Simulation summary

With hybrid DFT (HSE06), we obtain for β-lanthanum scandium borate (11-23) (R32, #155) (O termination above 2 O, O and La, from the bulk band edges) an electron affinity of 1.19 eV.

Calculations on CuAu-ordered Ga2AsP (1 0 0) (P-4m2, #115) (GaAs termination above GaP, from the bulk band edges) with DFT (r2SCAN) yield an electron affinity of 3.71 eV.

Calculations on the (001) surface of Mg2Si5N8 (Cc) (ending in Si over N, from the bulk band edges) with DFT (r2SCAN) yield an electron affinity of 2.05 eV.

With r2SCAN+rVV10, we obtain for KLi2O3H3 (0 0 1) (P21/m, #11) (H termination above O, from the bulk band edges) an electron affinity of -0.37 eV.

With DFT (r2SCAN), we obtain for the (0 1 0) surface plane of Sr2YRuO6 (strontium yttrium ruthenate) (P21/c, #14) (O termination above O and Sr, from the bulk band edges) an electron affinity of 4.45 eV.

With hybrid DFT (HSE06), we obtain for the (100) surface of Na2UTe2O10 (C2/m) (ending in Na over O, from the bulk band edges) an electron affinity of 2.45 eV.

With r2SCAN+rVV10, we obtain for the (0 0 1) surface plane of KNH2 (potassamide) (P21/m, #11) (2 H termination above N, from the bulk band edges) an electron affinity of 1.29 eV.

With hybrid DFT (HSE06), we obtain for ScZn2SbO6 (11-20) (R3, #146) (O termination above O and O, from the bulk band edges) an electron affinity of 3.80 eV.